Calculations on a S interstitial defect in cubic W (Im-3m, No. 229) (most stable site, S next to 6 W, S taken from S2 gas) with RPBE on rescaled r²SCAN geometries (remark: not checked against measurements) yield a solution energy without ZPE correction of 5.40 eV and a ΔE_sol (with r2SCAN ZPE correction) of 5.46 eV.

With r2SCAN, we obtain for Ta on Mo's site in MoSi2 (I4/mmm) (remark: not checked against measurements; may not be converged with the cell's size) a solution energy of Ta relative to bulk Ta and bulk Mo of 0.40 eV.

Calculations on one He atom in amorphous sp²-bonded BN (at one cell's lowest site, centred 3.08 Å from the nearest atom of the undisturbed glass, closest contact He to B 3.08 Å) with r²SCAN+rVV10 (remark: not checked against measurements; the glass is a bond-switching model) yield a solution energy (relative to the free gas, negative if bound) of -0.06 eV and a ZPE correction to the solution energy of 0.01 eV.

With PBEsol on r²SCAN geometries, we obtain for rhodium interstitial in amorphous HfO2 (charge -1, Fermi level at mid-gap, mean over cells' lowest sites) (remark: not checked against measurements; a learned potential made the glass; the glass settled further in some cells) a solution energy relative to bulk Rh of 2.88 eV and an insertion energy relative to an isolated Rh atom of -3.79 eV.

With r2SCAN, we obtain for a Cu-on-P substitution in hexagonal MoP (P-6m2, No. 187) (rich limits set by the pure elements or spontaneous vacancies, ignoring other compounds) (remark: not checked against measurements) a dissolution energy of Cu from bulk Cu (Mo-rich) of 1.29 eV and a dissolution energy of Cu from bulk Cu (P-rich) of 2.71 eV.

With PBEsol on r²SCAN geometries, we obtain for Al on Nb's site in Nb2N (P-31m) (rich limits set by the pure elements or spontaneous vacancies, ignoring other compounds) (remark: not checked against measurements) a dissolution energy of Al from bulk Al (Nb-rich) of 1.31 eV and a dissolution energy of Al from bulk Al (N-rich) of -0.30 eV.

With HSE06 on r²SCAN geometries, we obtain for a single La interstitial in a-C:H with 36% H content (charge 0, mean over cells' lowest sites) (remark: not checked against measurements; the glass is a bond-switching model; the glass settled further in some cells) an insertion energy relative to an isolated La atom of -3.22 eV.

Calculations on a Ni-on-Al substitution in tetragonal CuAl2 (I4/mcm, No. 140) with RPBE on r²SCAN geometries (remark: not checked against measurements) yield a solution energy of Ni relative to bulk Ni and bulk Al of 0.26 eV.

Calculations on an extra Co atom in porous organosilicate glass (SiCOH) with two methyl groups to three Si (charge -1, Fermi level at mid-gap, mean over cells' lowest sites) with PBEsol on r²SCAN geometries (remark: not checked against measurements; the glass is a bond-switching model) yield a solution energy relative to bulk Co of 6.05 eV and an insertion energy relative to an isolated Co atom of 0.23 eV.

With r²SCAN+rVV10, we obtain for one Cl2 molecule in organosilicate glass (SiCOH) with CH2 as a quarter of its bridges (modelled as Si32C16O48H32) (at one cell's lowest site, centred 3.25 Å from the nearest atom of the undisturbed glass, closest contact Cl to O 2.90 Å) (remark: not checked against measurements; the glass is a bond-switching model; for the intact gas, which may also react with the glass) a solution energy (relative to the free gas, negative if bound) of -0.62 eV and a ZPE correction to the solution energy of 0.02 eV.

Calculations on chlorine trapped by the aluminum vacancy in cubic Ni3Al (Pm-3m, No. 221) (Cl next to 12 Ni, including the vacancy's formation, Cl taken from Cl2 gas, removed Al referred to the pure element) with r2SCAN (remark: not checked against measurements; run without spin, though r2SCAN would give the crystal moments) yield a solution energy without ZPE correction of 4.17 eV and an E_sol (with ZPE) of 4.18 eV.

Calculations on He trapped at a vacancy of Ta in TaN (P-6m2) (He next to 6 N and 8 Ta, including the vacancy's formation, He taken from He gas, removed Ta referred to the pure element) with PBEsol on rescaled r²SCAN geometries (remark: not checked against measurements) yield a solution energy without ZPE correction of 4.72 eV and a ΔE_sol (with r2SCAN ZPE correction) of 4.82 eV.

With RPBE on rescaled r²SCAN geometries, we obtain for phosphorus trapped by the silicon vacancy in orthorhombic TiSi2 (Fddd, No. 70) (P next to 5 Ti and 9 Si, including the vacancy's formation, P taken from P2 gas, removed Si referred to the pure element) (remark: not checked against measurements) a solution energy without ZPE correction of -1.03 eV and a ΔE_sol (with r2SCAN ZPE correction) of -1.01 eV.

Calculations on rhodium interstitial in amorphous Zr41Si11N48 (relaxed from the largest voids, mean over sites) with r2SCAN (remark: not checked against measurements; a learned potential made the glass) yield a solution energy relative to bulk Rh of -0.21 eV.

With r²SCAN+rVV10 on rescaled r²SCAN geometries, we obtain for a F interstitial defect in tetragonal TiAl (P4/mmm, No. 123) (most stable site, F next to 1 Al and 4 Ti, F taken from F2 gas) (remark: not checked against measurements; run without spin, though r2SCAN would give the crystal moments) a solution energy without ZPE correction of -2.15 eV and a ΔE_sol (with r2SCAN ZPE correction) of -2.12 eV.

With PBEsol on r²SCAN geometries, we obtain for an interstitial metal atom, Sr, in a-SiN:H with hydrogen concentration of 20 at.% (charge +2, Fermi level at mid-gap, mean over cells' lowest sites) (remark: not checked against measurements; the glass is a bond-switching model; the guest binds to a flaw of the glass in some cells) a solution energy relative to bulk Sr of -1.72 eV and an insertion energy relative to an isolated Sr atom of -3.53 eV.

With r2SCAN, we obtain for an O interstitial defect in cubic Rh (Fm-3m, No. 225) (most stable site, O next to 4 Rh, O taken from O2 gas) (remark: this method missed its lab check on heats of solution) a solution energy without ZPE correction of 1.04 eV and an E_sol (with ZPE) of 1.10 eV.

With PBEsol on r²SCAN geometries, we obtain for Cu on N's site in Ta2N (P-31m) (the lowest of the inequivalent sites) (remark: not checked against measurements) a solution energy of Cu relative to bulk Cu and N2 of 6.51 eV.

Calculations on one He atom in a-SiO2 after densification (at one cell's lowest site, centred 2.86 Å from the nearest atom of the undisturbed glass, closest contact He to O 2.87 Å) with rev-vdW-DF2 on r²SCAN+rVV10 geometries (remark: not checked against measurements; the glass is a bond-switching model) yield a solution energy (relative to the free gas, negative if bound) of -0.04 eV.

Calculations on a Mn-on-W substitution in cubic WN (Pm-3m, No. 221) (rich limits set by the pure elements or spontaneous vacancies, ignoring other compounds) with PBEsol on r²SCAN geometries (remark: not checked against measurements) yield a dissolution energy of Mn from bulk Mn (W-rich) of 0.94 eV and a dissolution energy of Mn from bulk Mn (N-rich) of -0.15 eV.

With r²SCAN+rVV10, we obtain for one H2O molecule in amorphous SiOCN with 11% H (modelled as Si40O40N18C10H14) (at one cell's lowest site, centred 2.18 Å from the nearest atom of the undisturbed glass, closest contact O to H 2.04 Å) (remark: not checked against measurements; the glass is a bond-switching model; for the intact gas, which may also react with the glass) a solution energy (relative to the free gas, negative if bound) of -0.71 eV and a ZPE correction to the solution energy of 0.08 eV.

Calculations on a Ni-on-Ta substitution in cubic TaC (Fm-3m, No. 225) with r2SCAN (remark: not checked against measurements) yield a solution energy of Ni relative to bulk Ni and bulk Ta of 3.54 eV.

Calculations on one HF molecule in phosphosilicate glass (PSG) with P:Si = 1:8 (Si32P4O74 model) (at one cell's lowest site, centred 2.43 Å from the nearest atom of the undisturbed glass, closest contact H to O 1.53 Å) with r²SCAN on r²SCAN+rVV10 geometries (remark: not checked against measurements; the glass is a bond-switching model) yield a solution energy (relative to the free gas, negative if bound) of -0.65 eV.

Calculations on one CH4 molecule in amorphous SiC:H with a hydrogen content of 42 at.% (simulation cell Si40C44H60) (at one cell's lowest site, centred 2.69 Å from the nearest atom of the undisturbed glass, closest contact H to H 2.19 Å) with r²SCAN+rVV10 (remark: not checked against measurements; the glass is a bond-switching model) yield a solution energy (relative to the free gas, negative if bound) of -0.37 eV and a ZPE correction to the solution energy of 0.04 eV.